{"formula": "the Si adatom on Ca/Si-terminated CrB-type CaSi(001)", "case": "ideal cut", "xc": "DFT (PBEsol)", "remark": "the same calculation in r2SCAN missed its lab check on pure metals' adatoms; this ideal face wouldn't be stable in equilibrium", "activation energy for migration along [100] [eV]": 1.37}